Calculated properties

Within PBEsol, monoclinic ordered AlSb0.5P0.5 (Cm, #8) (remark: doubtful: it includes the strain energy of another functional's geometry) is found to have an energy of mixing from AlP and AlSb in the F-43m structure of 40.11 meV/atom.